Simulation summary

- Ba₃PtIn₂ in C2/c: r²SCAN Ba 5p electron count per atom (filled states) 6.0, occupied Ba 5p band center relative to the Fermi level -14.16 eV, Pt 5d electron count per atom (filled states) 9.4, occupied Pt 5d band center relative to the Fermi level -2.72 eV, In 5s electron count per atom (filled states) 1.5, occupied In 5s band center relative to the Fermi level -5.31 eV
- Ca₂LaNi₃Pt₆ in R3̄m: r²SCAN Pt 5d electron count per atom (filled states) 9.1, occupied Pt 5d band center relative to the Fermi level -3.53 eV
- CsSmS₂ in P6₃/mmc: r2SCAN+rVV10 Cs 5p electron count per atom (filled states) 6.0, cesium 5p band centre (filled states only, valence band top at zero) -7.79 eV, Sm 5d electron count per atom (filled states) 1.8, S 3p electron count per atom (filled states) 4.9, sulfur 3p band centre (filled states only, valence band top at zero) -1.22 eV
- Na₂AuAsI₆ in R3: r2SCAN+rVV10 Au 5d electron count per atom (filled states) 9.8, gold 5d band centre (filled states only, valence band top at zero) -2.36 eV, As 4s electron count per atom (filled states) 2.0, arsenic 4s band centre (filled states only, valence band top at zero) -10.32 eV, As 4p electron count per atom (filled states) 2.7, I 5p electron count per atom (filled states) 5.3
- Rb₃Tl₃CaBr₈ in R3̄m: r2SCAN+rVV10 Rb 4p electron count per atom (filled states) 6.0, rubidium 4p band centre (filled states only, valence band top at zero) -9.50 eV, Tl 6s electron count per atom (filled states) 2.0, thallium 6s band centre (filled states only, valence band top at zero) -3.25 eV, Tl 6p electron count per atom (filled states) 0.8, Br 4p electron count per atom (filled states) 5.6
- Sr₃La₂CoFe₄O₁₅ in R3̄m: r2SCAN+U Fe 3d electron count per atom (filled states) 5.6, occupied Fe 3d band center relative to the Fermi level -6.38 eV, O 2p electron count per atom (filled states) 5.1, occupied O 2p band center relative to the Fermi level -3.09 eV
- FeZnGe4 in I4/mcm: r²SCAN Fe 3d electron count per atom (filled states) 7.1, occupied Fe 3d band center relative to the Fermi level -2.30 eV, Zn 3d electron count per atom (filled states) 9.9, occupied Zn 3d band center relative to the Fermi level -8.14 eV, Ge 4s electron count per atom (filled states) 1.5, occupied Ge 4s band center relative to the Fermi level -8.68 eV
- YbB₂O₄Cl in P1̄: r²SCAN Yb 5d electron count per atom (filled states) 1.1, ytterbium 5d band centre (filled states only, valence band top at zero) -3.17 eV, Yb 4f electron count per atom (filled states) 13.1, ytterbium 4f band centre (filled states only, valence band top at zero) -1.77 eV, B 2p electron count per atom (filled states) 1.1, boron 2p band centre (filled states only, valence band top at zero) -5.75 eV